DFT results

[transition-state theory on HSE06-D3(BJ)//r2SCAN+rVV10] a-Si3N4 with 4.3 NH2/nm² and 4.3 NH/nm², MoO2Cl2 adsorbed on a full inhibitor layer of CF3COOH (bound by CF3COOH + NH2* → C2O2F3* + NH3; 3.4 per nm²), slab cell with a surface area of 1.16 nm² (remark: not checked against measurements; one patch of a glass that a learned potential made; the slab has a lower form; with estimated vibrations): Arrhenius activation energy of molecular desorption at 400 °C = 0.82 eV, common logarithm of k_des in s⁻¹ for the molecularly adsorbed species leaving intact at 250 °C = 9.8, common logarithm of k_des in s⁻¹ for the molecularly adsorbed species leaving intact at 400 °C = 11.6, common logarithm of k_des in s⁻¹ for the molecularly adsorbed species leaving intact at 550 °C = 12.7
[transition-state theory on optB88-vdW//r2SCAN+rVV10] clean W(110) surface, HfI4 adsorbed on a full inhibitor layer of butanal (bound by butanal → C4H7O* + ½ H2; 4.0 per nm²), less one molecule per cell,, slab cell with a surface area of 1.48 nm² (remark: not checked against measurements; with estimated vibrations): Arrhenius activation energy of molecular desorption at 250 °C = 1.72 eV, common logarithm of k_des in s⁻¹ for the molecularly adsorbed species leaving intact at 150 °C = -1.7, common logarithm of k_des in s⁻¹ for the molecularly adsorbed species leaving intact at 250 °C = 2.2, common logarithm of k_des in s⁻¹ for the molecularly adsorbed species leaving intact at 350 °C = 4.9
[transition-state theory on HSE06-D3(BJ)//r2SCAN+rVV10] a-SiO2 slab with 4.1 surface OH per nm², Mo(CO)6 adsorbed on a full inhibitor layer of trimethoxy(phenyl)silane (bound by SiPh(OMe)3 + H* → SiC8H11O2* + CH4O; 2.1 per nm²), slab cell with a surface area of 1.45 nm² (remark: not checked against measurements; one patch of a glass that a learned potential made; the slab has a lower form; with estimated vibrations): Arrhenius activation energy of molecular desorption at 250 °C = 0.57 eV, common logarithm of k_des in s⁻¹ for the molecularly adsorbed species leaving intact at 150 °C = 9.5, common logarithm of k_des in s⁻¹ for the molecularly adsorbed species leaving intact at 250 °C = 10.9, common logarithm of k_des in s⁻¹ for the molecularly adsorbed species leaving intact at 350 °C = 11.8
[transition-state theory on HSE06-D3(BJ)//r2SCAN+rVV10] a-Al2O3 slab with 7.2 surface OH per nm², (tert-butyl)(dimethylamino)dimethylsilane adsorbed, slab cell with a surface area of 1.11 nm² (remark: not checked against measurements; one patch of a glass that a learned potential made; the slab has a lower form): Arrhenius activation energy of molecular desorption at 250 °C = 1.06 eV, common logarithm of k_des in s⁻¹ for the molecularly adsorbed species leaving intact at 150 °C = 6.4, common logarithm of k_des in s⁻¹ for the molecularly adsorbed species leaving intact at 250 °C = 8.8, common logarithm of k_des in s⁻¹ for the molecularly adsorbed species leaving intact at 350 °C = 10.5, common logarithm of k_des in s⁻¹ for the molecularly adsorbed species leaving intact at 450 °C = 11.6
[transition-state theory on r2SCAN+rVV10] clean Mo(110) surface, MoCl5 adsorbed on a full inhibitor layer of benzotriazole (bound by benzotriazole → C6H5N3*; 2.0 per nm²), slab cell with a surface area of 1.54 nm² (remark: not checked against measurements; the inhibitors move aside, over an unknown barrier; with estimated vibrations): Arrhenius activation energy of molecular desorption at 400 °C = 3.76 eV, base-10 logarithm of the Arrhenius A factor for non-dissociative desorption in s⁻¹ at 400 °C = 18.1, common logarithm of k_des in s⁻¹ for the molecularly adsorbed species leaving intact at 250 °C = -18.2, common logarithm of k_des in s⁻¹ for the molecularly adsorbed species leaving intact at 400 °C = -10.1, common logarithm of k_des in s⁻¹ for the molecularly adsorbed species leaving intact at 550 °C = -5.0
[transition-state theory on HSE06-D3(BJ)//r2SCAN+rVV10] a-HfO2 slab with 6.7 surface OH per nm², H2O adsorbed on a full inhibitor layer of methoxytrimethylsilane (bound by SiMe3(OMe) + H* → SiC3H9* + CH4O; 2.5 per nm²), slab cell with a surface area of 1.19 nm² (remark: r2SCAN+rVV10 missed its lab check on layers' densities and losses; one patch of a glass that a learned potential made): Arrhenius activation energy of molecular desorption at 250 °C = 0.78 eV, common logarithm of k_des in s⁻¹ for the molecularly adsorbed species leaving intact at 150 °C = 7.3, common logarithm of k_des in s⁻¹ for the molecularly adsorbed species leaving intact at 250 °C = 9.1, common logarithm of k_des in s⁻¹ for the molecularly adsorbed species leaving intact at 350 °C = 10.2, common logarithm of k_des in s⁻¹ for the molecularly adsorbed species leaving intact at 450 °C = 11.1
[transition-state theory on HSE06-D3(BJ)//r2SCAN+rVV10] a-TiO2 slab with 4.1 surface OH per nm², HfCl4 adsorbed on a full inhibitor layer of acetic acid (bound by AcOH + OH* → C2H3O2* + H2O; 4.1 per nm²), less one molecule per cell,, slab cell with a surface area of 1.46 nm² (remark: not checked against measurements; one patch of a glass that a learned potential made; with estimated vibrations): Arrhenius activation energy of molecular desorption at 250 °C = 1.36 eV, common logarithm of k_des in s⁻¹ for the molecularly adsorbed species leaving intact at 150 °C = 1.1, common logarithm of k_des in s⁻¹ for the molecularly adsorbed species leaving intact at 250 °C = 4.3, common logarithm of k_des in s⁻¹ for the molecularly adsorbed species leaving intact at 350 °C = 6.3
[transition-state theory on r2SCAN+rVV10] clean Ru(0001) surface, (cyclopentadienyl)tris(dimethylamido)hafnium adsorbed on a full inhibitor layer of trimethoxy(propyl)silane (bound by Si(nPr)(OMe)3 → SiC6H15O3* + ½ H2; 1.9 per nm²), less one molecule per cell,, slab cell with a surface area of 1.57 nm² (remark: not checked against measurements; with estimated vibrations): Arrhenius activation energy of molecular desorption at 250 °C = 2.11 eV, base-10 logarithm of the Arrhenius A factor for non-dissociative desorption in s⁻¹ at 250 °C = 23.9, common logarithm of k_des in s⁻¹ for the molecularly adsorbed species leaving intact at 150 °C = -1.3, common logarithm of k_des in s⁻¹ for the molecularly adsorbed species leaving intact at 250 °C = 3.5, common logarithm of k_des in s⁻¹ for the molecularly adsorbed species leaving intact at 350 °C = 6.8